## Ni5AlSe2 in I4/mmm
rev-vdW-DF2 results
lowest q = 0 optical phonon frequency ν_opt (minus sign if imaginary): 83.49 cm-1
optical reflectance for 589 nm light: 62.41 %
n(589 nm): 2.440
optical extinction coefficient at a wavelength of 589 nm: 3.759
n(193 nm): 1.634
optical extinction coefficient at a wavelength of 193 nm: 1.618